Computed values

PBEsol ΔSCF on r²SCAN+rVV10 geometries run on am-SiO₂ with a surface OH concentration of 4.1 per nm², C atom (in C4H12NSi; bonded to 3 H and Si; one of 2 alike) of the adsorbed product of the step O-H* + SiMe2(NMe2)2 → O-SiMe2(NMe2)* + HNMe2, adsorption density 0.69 nm⁻² (remark: its lab check passed, but had no case like this; one small patch, and a learned potential made the glass; the surface is metastable, as it has a lower form; the product may have lower forms) finished: core-level C 1s binding energy (from the vacuum level of the adsorbate-free surface, calibrated to one measured line) = 290.00 eV